DFT results

## reduced-density amorphous InGaZnO$_{4}$ (ρ = 5.53 g cm⁻³), In atom (with a share of the trapped electrons; neighbours O at 2.22, 2.31, 2.36 and 2.43 Å; nearest metal Zn at 2.96 Å; 2.47 Å from the defect) at interstitial H (charge -1; as a hydroxyl; nearest metals Zn at 2.4 Å, In at 2.5 Å, In at 2.5 Å, In at 2.6 Å and Ga at 2.9 Å)
HSE06 ΔSCF on r2SCAN geometries results
remark: not checked against measurements; a learned potential made the glass; it may ionize in a larger cell; metals trap two of the electrons, and in HSE06 such forms are almost never as stable as charge +1; without the cell's charged background, about 0.2 eV higher per unit of positive charge
In 3d core-level binding energy shift relative to the In average in the defect-free film: -1.16 eV